According to DFT-HSE06, the H interstitial near the SiO<sub>2</sub>/Si(001) interface (model 2) (3.9 Å into the amorphous SiO2 from interface 1, bonded to 1 H at charge +1, bonded to 1 H at charge -1) (remark: one site in one model; its rebonding leaves an atom further out short of a bond; the defect moves or rebonds away from this site) has a total spin moment in charge state 0 of 1 Bohr magnetons, a d<sub>min</sub> of the H atom (bond to H, q = 0) of 0.745 angstrom, an IAO atomic charge of H for the defect in charge state 0 of 0.01 e and a maximum Hirshfeld spin moment on a single atom (Si), charge state 0 of 0.52 Bohr magnetons.